Formula  Case  Theory  Remark  log10 uptake-rate ratio, Mo(110) over SiO2, at 150 °C (lower bound)  Upper bound on log10 of the uptake-rate ratio, Mo(110) to SiO2, at 150 °C
clean Mo(110) compared with amorphous SiO2 with an OH density of 4.1 nm⁻²  initial uptake of bis(acetylacetonato)dicarbonylruthenium with no inhibitor, precursor at 10 Pa  transition-state theory on r2SCAN+rVV10 (no better than guessing on published processes)  this method missed its lab check on sticking probabilities; first steps on ideal surfaces, not a film's selectivity; one patch of a glass that a learned potential made; the limits are for a further step that takes 1 s or no time; the slab has a lower form; this approach missed its lab check on selectivity; uptake on Mo(110) may be too high; uptake on SiO2 is rough  5.9  11.0